With HSE06 on r²SCAN geometries, we obtain for an O atom (bonded to 1 Ga and 2 Zn; 3.00 Å from the defect) at interstitial H (charge -1; as H on metal; nearest metals Zn at 1.7 Å, Ga at 1.7 Å, Zn at 2.7 Å, Ga at 3.2 Å and Ga at 3.2 Å) in amorphous InGaZnO4 (remark: such values missed their lab check; a learned potential made the glass; usually not the lowest form at this charge) a quadrupole coupling C_Q of ¹⁷O of 5.64 MHz.
With DD-r²SCAN + one-dimensional multiphonon theory with HSE06 coupling, we obtain for N on the Si site (N_{Si}) in beta-Si3N4 (total spin moment of 1 μB in the -2 charge state and 0 μB in the -3 charge state) (remark: from an extrapolated curve; other routes probably dominate; depends on where the coupling is taken; such values missed their lab check badly, and real capture can be far faster) a direct multiphonon capture cross-section at 300 K (hole capture at charge -3) of 1.4e-19 cm².